Computed values

Within r2SCAN+rVV10, the band of the O-H stretch of weakly hydrogen-bonded OH bonded to Si (the higher in wavenumber of 2 such; 2 modes per cell) at the reacting site before the step O-H* + Si(nPr)Cl3 → O-SiCl3* + C3H8 on α-cristobalite SiO2(101) surface with 4.9 single silanol groups per nm² (1.6 nm² cell) is found to have a ⟨d⟩ of the stretching bonds of 0.964 Å, a Cartesian harmonic force constant k coupling the two atoms along their bond of 48.9 eV/Å² and a H-bond length d(H···O) of 2.55 Å.